Simulation summary

Compound; Space group; System; Theory; Average outward displacement of the defect's nearest neighbors [Å]; Largest atomic shift in the host crystal [Å]
ScCoBN; P4/nmm; neutral N vacancy, 32-atom cell; PBEsol; -0.052; 0.154
As5Ga3In4P2; R3m; neutral vacancy on the As sublattice (V_As) (site 1 of 5), 42 atoms per supercell; r2SCAN; -0.258; 0.458